Computed values

F adsorbed on clean Cu(100), coverage 23.7 nm⁻², 1.01 nm^2 surface supercell by RPBE//r2SCAN+rVV10 (remark: a rebuilt layer, which a real surface needn't reach; r2SCAN+rVV10 missed its lab check on level shifts) => E_vac − E_F 6.35 eV, ΔWF vs. unmodified surface 2.01 eV
tetragonal PTa [I41md], freestanding 3.04-nm-thick (112)-oriented thin film, 28 atomic layers thick, inequivalent surfaces, Ta termination on top by DFT (r2SCAN) (remark: this method missed its lab check on elements' work functions; magnetic here, unlike the bulk, perhaps spuriously) => WF (avg. of top and bottom faces) 4.15 eV
N adsorbed on clean Ru(10-10), coverage 6.5 nm⁻², 0.92 nm^2 surface supercell by rev-vdW-DF2//r2SCAN+rVV10 (remark: r2SCAN+rVV10 missed its lab check on level shifts; r2SCAN+rVV10's magnetism here may be an artefact) => E_vac − E_F 5.80 eV, ΔWF vs. unmodified surface 0.79 eV
cubic NTa [Fm-3m], free-standing [110] NW (diameter 0.42 nm), 4-atom Ta2N2 repeat unit by PBEsol on rescaled r2SCAN geometries (remark: this method missed its lab check on elements' work functions) => electron work function 4.12 eV
tetragonal NW2 [I41/amd], free-standing [100] NW (diameter 0.93 nm), 24-atom W16N8 repeat unit by DFT (r2SCAN) (remark: this method missed its lab check on elements' work functions) => electron work function 3.70 eV
orthorhombic SiTi [Pnma], free-standing [100] NW (diameter 1.02 nm), 36-atom Ti18Si18 repeat unit by RPBE on rescaled r2SCAN geometries (remark: this method missed its lab check on elements' work functions) => electron work function 3.84 eV
clean CoSi2(111) (Si-Co-Si trilayer at the surface) after uptake of 0.9 Br/nm², 1.10 nm^2 surface supercell by r2SCAN+rVV10 => E_vac − E_F 5.17 eV, ΔWF vs. unmodified surface -0.16 eV
S adsorbed on clean Rh(100), coverage 3.5 nm⁻², 1.15 nm^2 surface supercell by RPBE//r2SCAN+rVV10 (remark: r2SCAN+rVV10 missed its lab check on level shifts) => E_vac − E_F 5.06 eV, ΔWF vs. unmodified surface 0.14 eV
orthorhombic Ru2Si [Pnma], free-standing [100] NW (diameter 0.87 nm), 24-atom Ru16Si8 repeat unit by RPBE on rescaled r2SCAN geometries (remark: this method missed its lab check on elements' work functions; partly reconstructed from the ideal cut) => electron work function 4.45 eV
MoSi2 [I4/mmm], free-standing 1.19 nm thick (101) film, 12 atomic layers, both faces Si-terminated and cut 0.99 Å above the next Mo layer, with 7.4 F atoms/nm² adsorbed in an ordered layer on the top face by RPBE on rescaled r2SCAN geometries (remark: this method missed its lab check on elements' work functions) => WF (avg. of top and bottom faces) 4.80 eV
cubic NZr [Fm-3m], free-standing [110] NW (diameter 1.07 nm), 24-atom Zr12N12 repeat unit by PBEsol on rescaled r2SCAN geometries (remark: this method missed its lab check on elements' work functions) => electron work function 3.67 eV
Ta [Im-3m], free-standing 1.54 nm diameter [110] nanowire, 48 atoms per repeat by DFT (r2SCAN) (remark: this method missed its lab check on elements' work functions; magnetic here, unlike the bulk, perhaps spuriously) => electron work function 3.95 eV